Computed values

| formula | symmetry | case | method | remark | substitution energy [eV] |
|---|---|---|---|---|---|
| WAl12 | Im-3 | Cd substituting for Al, 1 in 24 | r²SCAN | - | 0.9 |
| Ruddlesden–Popper Sr3Ti2O7 | I4/mmm | Ni substituting for Ti, 1 in 4 | r²SCAN | - | 8.1 |
| monoclinic Pt2NiCuAl6 | Cm, No. 8 | zinc-on-platinum substitution (ZnPt) (next to 8 Al, 2 Cu and 1 Pt), 1 in 6 | PBEsol | doubtful | 2.8 |
| stannite Cu2ZnGeS4 | - | gallium-on-copper substitution (GaCu), 1 in 10 | r²SCAN | - | 1.6 |
| tetragonal Zr3Pt5 | P4/mmm, No. 123 | scandium-on-zirconium substitution (ScZr) (14-fold site), 1 in 12 | PET-OMat-S (machine-learned potential) | - | -0.1 |
| hexagonal Ta4ZnGaC2 | P-6m2, No. 187 | germanium-on-gallium substitution (GeGa), 1 in 4 | TM | doubtful: it includes the strain energy of another functional's geometry | 0.1 |
| tetragonal YC2 | - | germanium-on-carbon substitution (GeC), 1 in 16 | optB88-vdW | doubtful: it includes the strain energy of another functional's geometry | 2.1 |
| hexagonal Zr6CoIn2 | P-62m, No. 189 | scandium-on-zirconium substitution (ScZr) (13-fold site), 1 in 18 | r²SCAN | - | -0.2 |